The (001) surface of SrIF [P4/nmm] was studied in r2SCAN+rVV10, where its ionization potential equals 7.04 eV.

Within r2SCAN+rVV10, VCuKRbTe4(010) surface [P2/c] is found to have an ionization potential of 4.47 eV.

The (01-12) surface of Ba3Sc4O9 [R-3] was studied in r²SCAN, where its ionization potential equals 4.29 eV.

Within r2SCAN+rVV10, HgSiI2(100) surface [Pmma] is found to have an ionization potential of 5.49 eV.

GaBeAsTe(102) surface [I2_12_12_1] was studied in r²SCAN, where its ionization potential equals 5.31 eV.

Within r²SCAN, tantalum pentoxide(111) surface [Pm-3m] is found to have an ionization potential of 8.11 eV.

Cu9O10(001) surface [P-1] was studied in r2SCAN+U+rVV10, where its ionization potential equals 6.68 eV.

The (100) surface of NaCaBiWO6 [Pna21] was studied in r²SCAN, where its ionization potential equals 6.78 eV.

orthorhombic palladium disulfide(001) surface was studied in r2SCAN+rVV10, where its ionization potential equals 5.07 eV.

InLi3Sb2(110) surface [I-42d] was studied in r2SCAN+rVV10, where its ionization potential equals 4.42 eV.

Within r2SCAN+rVV10, SnMgCu2Te4(001) surface [I-42m] is found to have an ionization potential of 4.94 eV.

Within r²SCAN, ordered Ba0.5Sr0.5CN2(10-14) surface [R-3m] is found to have an ionization potential of 4.31 eV.